Computed values

r2SCAN gives the (010) surface plane of monoclinic GaCu2Y2 [No. 15] (8.1 Å film) an electron work function of 3.4 eV.